Formula; Symmetry; System; Method; Average volume per atom [A^3/atom]
C4Hf2ScTa; P2/m, #10; -; BEEF-vdW; 12.1
Fe3Ni5; R-3m, #166; under an applied pressure of 2.5 GPa; EAM (force field); 10.5